Compound; Symmetry; Method; Remark; Result; experiment
Ag2HgSiTeSe3; Cm; r2SCAN+rVV10; -; "theoretical density 6.36 g/cm3; E_compound − E_competing phases 51 meV per atom; E_coh 3.05 eV/atom"; -
Ti4Sb7Se17; P1; r2SCAN+D4; the magnetic order is undecided; "largest atomic magnetic moment 0.32 Bohr magnetons; net magnetization 0.00 T; abs(P(E_F)) 0.00 %; energy by which FM order is favored over the best competing order -3 meV per magnetic atom"; -
Ba3(BO3)P; P63/mmc; DD-r2SCANH with spin-orbit coupling; -; calculated bandgap 2.93 eV; -
copper difluoride; Cmc21; HSE06+D3; -; formation energy from the elements -1.68 eV/atom; CuF2 (P21/c): formation enthalpy -126.9 kcal/mol (298 K)